DFT results

Formula	Case	Theory	Remark	Soft-mode share of the ionic permittivity along b	Soft-mode share of the ionic permittivity along c
perovskite SrTiO3 with 6 Sn for Ti in 8 formula units	one quasi-random cell, stress-free, space group P21, pseudocubic axes a ≤ b ≤ c	r2SCAN+rVV10	this method missed its lab check; omits the quantum motion that keeps real SrTiO3 non-polar	0.16	0.19
perovskite NaNbO3	stress-free, space group R3c, pseudocubic axes a ≤ b ≤ c	LDA	the same calculation in r2SCAN+rVV10 missed its lab check; functionals give different space groups; the cell is polar, so this may be a frozen ferroelectric's response	0.30	0.30